First-principles data

| Crystal | Theory | Remark | Activation energy including any defect formation [eV] |
|---|---|---|---|
| Re diffusion in bulk hcp Ru | r2SCAN | this method missed its lab check | 5.30 |
| Pt diffusion in bulk Ir | PBEsol | the same calculation in r2SCAN missed its lab check | 4.53 |
| Ti diffusion in bulk Cu | rev-vdW-DF2 | the same calculation in r2SCAN missed its lab check | 1.77 |